Simulation summary

Formula; Space group; System; Theory; Remark; Mean radial shift ⟨Δr⟩ of the defect's first neighbours (negative if inward) [Å]; Largest displacement of a host atom [Å]
Zr10Si7; P-31m; neutral zirconium vacancy (V(Zr)) (site 1 of 3), cell size N_atoms = 34; DFT-r2SCAN; -; 0.011; 0.189
2H-CrS2; -; neutral sulfur vacancy (V(S)), cell size N_atoms = 24; r2SCAN+rVV10; doubtful; 0.139; 0.241
Ga4Al3As7; C2; neutral gallium vacancy (V(Ga)) (site 1 of 2), cell size N_atoms = 56; DFT-r2SCAN; -; -0.186; 0.194
Rb2CaZnF6; Fm-3m; neutral F vacancy, 40-atom cell; DFT-HSE06; -; -0.052; 0.169
Ti5VC3; Cmmm; neutral titanium vacancy (Vac(Ti)) (site 3 of 4), cell size N_atoms = 36; DFT-r2SCAN; -; 0.023; 0.088
Zr2PtPdAl2; P-6m2; neutral Pt vacancy, 36-atom cell; DFT-r2SCAN; -; -0.003; 0.296
GaAl4B3N8; Cm; neutral nitrogen vacancy (V(N)) (site 3 of 8), cell size N_atoms = 32; DFT-HSE06; -; -0.085; 0.149
VCrMnGe; F-43m; neutral V-on-Mn antisite, 32-atom cell; DFT-r2SCAN; doubtful; 0.002; 0.028